1. H* on Si-terminated NbSi₂(10-12) with F preadsorbed at a coverage of 7.8 nm⁻², simulation cell of 1.53 nm² in the surface plane: rev-vdW-DF2 (remark: the surface itself rearranges; the layer has a lower arrangement that the search missed) shortest bond from adsorbate H to surface Si 1.61 Å, shortest bond from adsorbate H to surface Nb 2.08 Å
2. atomic H adsorbed on Ni/Si-terminated NiSi(111) precovered with 1.3 (EtCp) per nm², 1.54 nm² cell: rev-vdW-DF2 shortest bond from adsorbate H to surface Si 1.51 Å